{"formula": "Mg6SSe2Te3", "sg": "#6", "xc": "r2SCAN", "lowest zone-center optical phonon frequency (negative if imaginary) [cm⁻¹]": 41.34, "orientationally averaged electronic relative permittivity εr,∞": 4.627, "n∞ (orientational average)": 2.151}